Computed values

At the PBEsol level, Ni₃Co₃Nb₂ (C222) shows an enthalpy of formation of -0.2 eV per atom.
At the PET-OMat-S (machine-learned potential) level, SnCaS₂ (P4/nmm) (started as Pmn21) shows an energy difference ΔE with respect to the P21/m phase of 0.08 meV per atom.
At the r2SCAN+SOC level, ZnAg₂Mg (P4/mmm) (remark: doubtful) shows a mean Fermi velocity ⟨vF⟩ of 13.35 10⁵ m/s.
According to PBEsol, GaFe₂Ti₃ (P4/mmm) has a softest optical mode frequency at q = 0 (negative if unstable) of 96.00 cm^-1.
According to rev-vdW-DF2, LaMo5 (P4/mmm) has a near-Fermi-level density of states (DOS, window half-width ≈ 0.2 eV) of 1.022 states/eV per atom.
At the RPA@r2SCAN level, KScS2 (R-3m) shows an enthalpy of formation of -2.1 eV per atom.
At the r2SCAN level, NiRbSbF₆ (P3) shows a calculated VBM–CBM gap of 3.2 eV.
According to r2SCAN, Pd₄PtNiMg₆ (I4/mmm) (+0.8% uniaxial strain along [001]) (remark: without LO-TO splitting) has a highest optical phonon frequency at Γ of 329 cm^-1.
At the PBEsol level, KMg4SbBi2 (P4/mmm) shows a calculated minimum direct band gap of 0.604 eV.
At the r2SCAN level, GaIrMo₄Nb₂ (Pm) (remark: doubtful) shows a resistivity ρ at 300 K of 169 uOhm cm.
According to PET-OMAD-S (machine-learned potential), CsKPdGe2 (P-6m2) (+1% biaxial strain in the (10-10) plane) has a softest optical mode frequency at q = 0 (negative if unstable) of 17.42 cm^-1.
According to PBEsol, AlAgSiSe₄ (I4̄) has a softest optical mode frequency at q = 0 (negative if unstable) of 51.54 cm^-1, a mean electronic dielectric constant ε∞ of 7.586 and a long-wavelength index of refraction (isotropic average) of 2.754.
According to PBEsol, Ga₂In₂ScN₅ (R3m) has a mh* (harmonic average over directions) of 0.372 m₀, a G_VRH of 58.31 GPa, a modulus of elasticity (Hill average) of 155.1 GPa, an elastic stiffness c11 of 248.7 GPa and an elastic stiffness c12 of 104.5 GPa.
At the rev-vdW-DF2 level, α-MoTe₂ (+1% uniaxial strain along [11-20]) shows a strain energy per atom of 0.833 meV per atom and a tension-positive uniaxial stress of 1.082 GPa.
At the MACE-MPA-0 (machine-learned potential) level, Al₂CsKSi₂ (P4mm) shows a G_VRH of 11.16 GPa, a modulus of elasticity (Hill average) of 27.38 GPa, an elastic stiffness c11 of 50.19 GPa, an elastic stiffness c12 of 11.90 GPa, an elastic stiffness c13 of 11.61 GPa and an elastic stiffness c33 of 13.14 GPa.
According to PET-OMAD-S (machine-learned potential), MgCdSTe (Pmm2) has a softest optical mode frequency at q = 0 (negative if unstable) of 49.77 cm^-1.
At the r2SCAN level, Cu₂NiLa (R3̄m) shows an in-plane ρ0 × λ (⊥ c) of 9.450 10⁻¹⁶ Ω m² and a ρλ figure of merit for c-axis transport of 18.11 10⁻¹⁶ Ω m².
According to PBEsol, Al₅TaTi₂ (Pmmm) has a Debye temperature from elastic constants of 525.4 K.
At the PBEsol level, LaLuCu2O2Se2 (P4mm) (+1% biaxial strain in the (100) plane) (remark: doubtful) shows a static dielectric constant κ of 22.
According to PBEsol+D3(BJ), CGe₂Pb₃Si₂ (Cm) has a near-Fermi-level density of states (DOS, window half-width ≈ 0.4 eV) of 0.174 states/eV per atom.
According to PBEsol, Sc₄Sb₃Se (Cmmm) has a V/N of 23 Å3/atom.
According to r2SCAN+SOC, InOsMoLi (F4̄3m) has an enthalpy of formation of 0.0 eV per atom.
At the PBEsol level, GaHf₄C₂Se (P6̄m2) shows a near-Fermi-level density of states (DOS, window half-width ≈ 0.2 eV) of 0.209 states/eV per atom, a G_VRH of 118.4 GPa, a modulus of elasticity (Hill average) of 284.7 GPa, an elastic stiffness c11 of 316.9 GPa, an elastic stiffness c12 of 77.03 GPa and an elastic stiffness c13 of 88.72 GPa.
At the r2SCAN level, Sr₂SiGeO₆ (Fm3̄m) shows a lattice parameter along the a axis of 7.457 angstrom, a density of 5.958 g/cc and a mean nearest-neighbour distance of 1.991 angstrom.